With rev-vdW-DF2, we obtain for the reaction ScCp3(g) + 3/2 [Al(N(CH3)2)3]2(g) → Al3Sc(s) + 9 CH3NCH2(g) + 15/2 C2H2(g) + 9/2 H2(g) (remark: this method missed its lab check, putting depositions too far uphill) an electronic energy of reaction of 33.06 eV, a reaction Gibbs energy at 200 °C with all gaseous species at partial pressures of 1 bar of 16.40 eV, a reaction Gibbs energy at 300 °C with all gaseous species at partial pressures of 1 bar of 13.42 eV and a reaction Gibbs energy at 400 °C with all gaseous species at partial pressures of 1 bar of 10.43 eV.
Calculations on the etch step (*O)3Si(SH) + HCl(g) → (*O)3SiCl + H2S(g) (HCl replacing SH) on single-silanol-terminated (101) surface of α-cristobalite SiO2 with a hydroxyl density of 4.9 nm⁻² (1.63 nm² cell) with RPBE//r²SCAN+rVV10 (remark: r2SCAN+rVV10 missed its lab check on barriers; a higher saddle may lie on the way; a lower path may exist; the saddle covers only a later part of the step; the saddle covers only part of the step) yield a transition-state energy relative to the adsorbed products of 1.76 eV.
With PBEsol, we obtain for polar orthorhombic (Pca21) Hf0.5Zr0.5O2 with La on 3.12% of the cation sites and F on 1.56% of the anion sites (stress-free, one quasi-random Zr16Hf15LaO63F cell, single domain, axis 1 the long one and 3 along the polarization as counted from fluorite) (remark: not checked against measurements) a piezoelectric tensor component d33 of -2.5 pm/V, a piezoelectric tensor component d31 of -2.8 pm/V, a piezoelectric tensor component d32 of -2.2 pm/V, a piezoelectric tensor component d15 of -3.1 pm/V, a piezoelectric tensor component d24 of 8.8 pm/V and a film piezoelectric modulus d33,f under substrate clamping, along c of -4.13 pm/V.
With harmonic transition-state theory on r²SCAN+rVV10//rev-vdW-DF2, we obtain for the reaction CH3CH2CH2CH3* → CH3CH2CH2CH2* + H* on Al-terminated γ-TiAl(110) (remark: the same calculation in rev-vdW-DF2 missed its lab check on barriers; the slab's lower magnetic state isn't used) a log₁₀ of the forward rate constant k_f (s⁻¹) at 200 °C of -2.9, a log₁₀ of the forward rate constant k_f (s⁻¹) at 300 °C of -0.3, a log₁₀ of the forward rate constant k_f (s⁻¹) at 400 °C of 1.5 and a base-10 logarithm of the reactive sticking coefficient at 300 °C of -13.2.
Calculations on a freestanding 1.17-nm-thick (010)-oriented thin film of NiSi (Pnma, #62) (7 atomic layers, with 3.5 O atoms/nm² adsorbed in an ordered layer on the top face, 300 K, current along [100]) with r2SCAN (remark: not checked against measurements) yield a ballistic conductance per unit width for a Fermi level shift of -0.2 eV of 6.10 G₀/nm, a ballistic conductance per unit width for a Fermi level shift of -0.1 eV of 6.79 G₀/nm, a ballistic conductance per unit width for a Fermi level shift of +0.1 eV of 7.57 G₀/nm and a ballistic conductance per unit width for a Fermi level shift of +0.2 eV of 7.80 G₀/nm.
With ωB97X-D3(BJ), we obtain for gaseous Ga(CF3)3⁺ (doublet, cation of: tris(trifluoromethyl)gallium) a shortest center-to-ligand Ga-C distance of 2.028 Å, a maximum centre-to-ligand Ga–C distance of 2.471 Å, a smallest ∠(C–Ga–C) of 99 ° and a maximum C-Ga-C angle of 162 °.
Calculations on the B–Pb pair (neutral atoms, isolated) (lowest electronic state found, head-on collision, by centre-of-mass energy) with scalar-relativistic Hartree-Fock (remark: not checked against measurements) yield a r_min at 300 eV of 0.655 Å, a r_min at 1000 eV of 0.4389 Å and a r_min at 3000 eV of 0.2861 Å.
Calculations on an inhibitor layer of pivalic acid (bound by tBuCOOH + OH* → C5H9O2* + H2O) on amorphous Al2O3 surface with an OH density of 7.2 nm⁻² (1.11 nm² cell) with ωB97M-V//r²SCAN+rVV10 (remark: r2SCAN+rVV10 missed its lab check on layers' densities and losses; one patch of a glass that a learned potential made; the slab has a lower form) yield a reaction energy per added molecule from 0 to 0.9 per nm² of -1.12 eV, a reaction energy per added molecule from 0.9 to 1.8 per nm² of -0.68 eV, a reaction energy per added molecule from 1.8 to 2.7 per nm² of -0.51 eV, a reaction energy per added molecule from 2.7 to 3.6 per nm² of -0.36 eV and a reaction energy per added molecule from 3.6 to 4.5 per nm² of 1.84 eV.